crystal	space group	method	cell volume per atom [A^3/atom]
ZrNi$_2$In$_3$	P6/mmm, hexagonal	r2SCAN+rVV10	18.1